rev-vdW-DF2 run on Ti_3 cluster on the clean MgO(100) surface, most favorable adsorption geometry found, cluster unreacted with the surface (remark: the same calculation in r2SCAN+rVV10 missed its lab check) finished: binding energy per atom against isolated adatoms (positive if bound) = 1.18 eV, energy to detach one atom as an isolated adatom = 1.78 eV, energy per atom relative to the bulk metal = 2.42 eV, binding energy per atom against free atoms (positive if bound) = 2.96 eV
r2SCAN+rVV10 run on Ir_6 cluster on the clean α-Al2O3(0001) surface, most favorable adsorption geometry found, cluster unreacted with the surface (remark: this method missed its lab check) finished: binding energy per atom against isolated adatoms (positive if bound) = 2.76 eV, energy per atom relative to the bulk metal = 2.61 eV, binding energy per atom against free atoms (positive if bound) = 4.97 eV, energy to split into adsorbed clusters of 4 and 2 atoms = 3.82 eV, energy to split into adsorbed clusters of 3 and 3 atoms = 4.29 eV
HSE06+D3(BJ)//r2SCAN+rVV10 run on Ag_4 on Si(100)-(2×1) fully terminated by H at one H per dimer atom, most favorable adsorption geometry found, cluster unreacted with the surface (remark: the same calculation in r2SCAN+rVV10 missed its lab check; rests on an intact structure that is metastable against reacting with the surface; the flat form isn't level) finished: binding energy per atom against isolated adatoms (positive if bound) = 0.60 eV, binding energy per atom against free atoms (positive if bound) = 1.68 eV, energy to split into adsorbed clusters of 2 and 2 atoms = 0.80 eV
r2SCAN+rVV10 run on 6-atom Au cluster on the TiN(111) surface terminated with a monolayer of NH substituting for the next N layer, most favorable adsorption geometry found, cluster unreacted with the surface (remark: this method missed its lab check; a larger cell may hold a lower, longer shape; an idealized termination) finished: binding energy per atom against isolated adatoms (positive if bound) = 0.79 eV, energy to detach one atom as an isolated adatom = 1.19 eV, energy per atom relative to the bulk metal = 1.31 eV, binding energy per atom against free atoms (positive if bound) = 2.51 eV, energy to split into adsorbed clusters of 4 and 2 atoms = 1.76 eV, energy to split into adsorbed clusters of 3 and 3 atoms = 1.23 eV
RPBE run on Pd_6 cluster adsorbed on W(110), most favorable adsorption geometry found, cluster unreacted with the surface (remark: the same calculation in r2SCAN+rVV10 missed its lab check) finished: binding energy per atom against isolated adatoms (positive if bound) = 0.05 eV, energy to detach one atom as an isolated adatom = 0.06 eV, binding energy per atom against free atoms (positive if bound) = 4.02 eV, energy to split into adsorbed clusters of 4 and 2 atoms = 0.12 eV, energy to split into adsorbed clusters of 3 and 3 atoms = 0.13 eV
RPBE run on a 2-atom Cu cluster on Mo(110), with half a layer of O in threefold hollows (2×1), lowest form found, unreacted with the surface (remark: the same calculation in r2SCAN+rVV10 missed its lab check; rests on an intact structure that is metastable against reacting with the surface) finished: binding energy per atom against isolated adatoms (positive if bound) = 0.15 eV, energy to detach one atom as an isolated adatom = 0.30 eV, energy per atom relative to the bulk metal = 0.74 eV, binding energy per atom against free atoms (positive if bound) = 2.30 eV
RPBE run on Al_5 cluster adsorbed on Ti(0001), most favorable adsorption geometry found, cluster unreacted with the surface (remark: the same calculation in r2SCAN+rVV10 missed its lab check; a larger cell may hold a lower, longer shape; the slab's magnetism may be an artefact) finished: binding energy per atom against isolated adatoms (positive if bound) = 0.26 eV, energy to detach one atom as an isolated adatom = 0.44 eV, energy per atom relative to the bulk metal = -0.36 eV, binding energy per atom against free atoms (positive if bound) = 3.51 eV, energy to split into adsorbed clusters of 3 and 2 atoms = 0.58 eV
r2SCAN+rVV10 run on Co_n cluster (n = 3) adsorbed on a 1T-phase PtSe2 monolayer, most favorable adsorption geometry found, cluster unreacted with the surface (remark: this method missed its lab check; rests on an intact structure that is metastable against reacting with the surface) finished: binding energy per atom against isolated adatoms (positive if bound) = 0.38 eV, energy to detach one atom as an isolated adatom = 0.97 eV, binding energy per atom against free atoms (positive if bound) = 2.74 eV
PBEsol run on Ir_4/SiO2(101) (α-cristobalite, 2.4 OSiMe3 nm⁻², 2.4 OH nm⁻²), most favorable adsorption geometry found, cluster unreacted with the surface (remark: the same calculation in r2SCAN+rVV10 missed its lab check; may include a change of the surface itself; an atom lies within the surface; rests on an intact structure that is metastable against reacting with the surface; the flat form isn't level) finished: binding energy per atom against isolated adatoms (positive if bound) = 2.20 eV, energy to detach one atom as an isolated adatom = 3.42 eV, energy per atom relative to the bulk metal = 3.57 eV, binding energy per atom against free atoms (positive if bound) = 4.80 eV, energy to split into adsorbed clusters of 2 and 2 atoms = 5.90 eV
r2SCAN+rVV10 run on 5-atom silver cluster supported on bare β-Si3N4(0001), most favorable adsorption geometry found, cluster unreacted with the surface (remark: this method missed its lab check; the surface is metastable, as it has a lower form; the flat form isn't level) finished: binding energy per atom against isolated adatoms (positive if bound) = 0.21 eV, energy to detach one atom as an isolated adatom = 0.36 eV, energy per atom relative to the bulk metal = 0.45 eV, binding energy per atom against free atoms (positive if bound) = 2.72 eV, energy to split into adsorbed clusters of 3 and 2 atoms = 0.48 eV
r2SCAN+rVV10 run on Rh_6 cluster adsorbed on Pt(111), most favorable adsorption geometry found, cluster unreacted with the surface (remark: this method missed its lab check; includes a change of the slab's own moment; the program warned about an electronic state; its magnetic state differs between methods) finished: binding energy per atom against isolated adatoms (positive if bound) = 0.74 eV, energy to detach one atom as an isolated adatom = 0.94 eV
r2SCAN+rVV10 run on Ti_4 cluster adsorbed on Cu(100), most favorable adsorption geometry found, cluster unreacted with the surface (remark: this method missed its lab check; its magnetic state differs between methods) finished: binding energy per atom against isolated adatoms (positive if bound) = 0.65 eV, energy to detach one atom as an isolated adatom = 0.98 eV, energy per atom relative to the bulk metal = 0.77 eV, binding energy per atom against free atoms (positive if bound) = 4.10 eV, energy to split into adsorbed clusters of 2 and 2 atoms = 1.36 eV
RPBE run on Ti_5 cluster adsorbed on Al(111), most favorable adsorption geometry found, cluster unreacted with the surface (remark: the same calculation in r2SCAN+rVV10 missed its lab check; a larger cell may hold a lower, longer shape; rests on an intact structure that is metastable against reacting with the surface) finished: binding energy per atom against isolated adatoms (positive if bound) = 0.98 eV, energy to detach one atom as an isolated adatom = 1.18 eV, energy per atom relative to the bulk metal = 0.86 eV, binding energy per atom against free atoms (positive if bound) = 3.95 eV
r2SCAN+rVV10 run on Pd_3 on bare β-Mo2N-type tetragonal W2N(001), most favorable adsorption geometry found, cluster unreacted with the surface (remark: this method missed its lab check; rests on an intact structure that is metastable against reacting with the surface; the slab's magnetism may be an artefact; the surface is metastable, as it has a lower form) finished: binding energy per atom against isolated adatoms (positive if bound) = -0.26 eV, energy to detach one atom as an isolated adatom = 0.41 eV, binding energy per atom against free atoms (positive if bound) = 4.55 eV
PBEsol run on Ir_5 cluster on the clean TaC(100) surface, most favorable adsorption geometry found, cluster unreacted with the surface (remark: the same calculation in r2SCAN+rVV10 missed its lab check; a larger cell may hold a lower, longer shape) finished: binding energy per atom against isolated adatoms (positive if bound) = 0.84 eV, energy to detach one atom as an isolated adatom = 1.09 eV, energy per atom relative to the bulk metal = 1.07 eV, binding energy per atom against free atoms (positive if bound) = 7.30 eV, energy to split into adsorbed clusters of 3 and 2 atoms = 0.87 eV
HSE06+D3(BJ)//r2SCAN+rVV10 run on Ta_2 cluster on the clean GaN(10-10) surface, most favorable adsorption geometry found, cluster unreacted with the surface (remark: the same calculation in r2SCAN+rVV10 missed its lab check; rests on an intact structure that is metastable against reacting with the surface) finished: binding energy per atom against isolated adatoms (positive if bound) = -0.25 eV, energy to detach one atom as an isolated adatom = -0.50 eV, binding energy per atom against free atoms (positive if bound) = 5.65 eV
r2SCAN+rVV10 run on W_3 cluster on the clean GaAs(110) surface, lowest-energy configuration found, surface reaction allowed (remark: this method missed its lab check; it reacts with the surface, and a lower structure may well be missing) finished: binding energy per atom against isolated adatoms (positive if bound) = 1.67 eV, energy per atom relative to the bulk metal = 2.66 eV, binding energy per atom against free atoms (positive if bound) = 5.69 eV
rev-vdW-DF2 run on Ag_2 on single-layer WS2, most favorable adsorption geometry found, cluster unreacted with the surface (remark: the same calculation in r2SCAN+rVV10 missed its lab check) finished: binding energy per atom against isolated adatoms (positive if bound) = 0.62 eV, energy to detach one atom as an isolated adatom = 1.24 eV, energy per atom relative to the bulk metal = 1.57 eV, binding energy per atom against free atoms (positive if bound) = 1.20 eV
PBEsol run on Au_n cluster (n = 2) adsorbed on a 1T-phase HfS2 monolayer, most favorable adsorption geometry found, cluster unreacted with the surface (remark: the same calculation in r2SCAN+rVV10 missed its lab check; rests on an intact structure that is metastable against reacting with the surface) finished: binding energy per atom against isolated adatoms (positive if bound) = 0.26 eV, energy to detach one atom as an isolated adatom = 0.53 eV
r2SCAN+rVV10 run on a 5-atom W cluster on monolayer MoS2, lowest form found, unreacted with the surface (remark: this method missed its lab check; rests on an intact structure that is metastable against reacting with the surface) finished: binding energy per atom against isolated adatoms (positive if bound) = 2.90 eV, energy to detach one atom as an isolated adatom = 3.76 eV, energy per atom relative to the bulk metal = 3.53 eV, binding energy per atom against free atoms (positive if bound) = 4.82 eV, energy to split into adsorbed clusters of 3 and 2 atoms = 5.72 eV
RPBE run on Cu_5 on θ-TaN(0001) terminated by 1 ML NH at the next N sites, most favorable adsorption geometry found, cluster unreacted with the surface (remark: the same calculation in r2SCAN+rVV10 missed its lab check; an idealized termination) finished: binding energy per atom against isolated adatoms (positive if bound) = 0.89 eV, energy to detach one atom as an isolated adatom = 1.90 eV, energy per atom relative to the bulk metal = 1.32 eV, binding energy per atom against free atoms (positive if bound) = 1.71 eV, energy to split into adsorbed clusters of 3 and 2 atoms = 1.54 eV
PBEsol run on a 6-atom In cluster on bare ZrN(100), lowest form found, unreacted with the surface (remark: the same calculation in r2SCAN+rVV10 missed its lab check) finished: binding energy per atom against isolated adatoms (positive if bound) = 0.44 eV, energy to detach one atom as an isolated adatom = 0.55 eV, binding energy per atom against free atoms (positive if bound) = 2.80 eV, energy to split into adsorbed clusters of 4 and 2 atoms = 0.13 eV, energy to split into adsorbed clusters of 3 and 3 atoms = 0.56 eV
PBEsol run on 3-atom Rh cluster on Ru(0001), with a full layer of H in fcc hollows, lowest-energy configuration found, surface reaction allowed (remark: the same calculation in r2SCAN+rVV10 missed its lab check; it reacts with the surface, and a lower structure may well be missing) finished: binding energy per atom against isolated adatoms (positive if bound) = 0.75 eV, energy per atom relative to the bulk metal = 1.05 eV, binding energy per atom against free atoms (positive if bound) = 5.62 eV
r2SCAN+rVV10 run on W_2 on single-layer WSe2, most favorable adsorption geometry found, cluster unreacted with the surface (remark: this method missed its lab check; rests on an intact structure that is metastable against reacting with the surface) finished: binding energy per atom against isolated adatoms (positive if bound) = 1.52 eV, energy to detach one atom as an isolated adatom = 3.03 eV, energy per atom relative to the bulk metal = 5.66 eV, binding energy per atom against free atoms (positive if bound) = 2.69 eV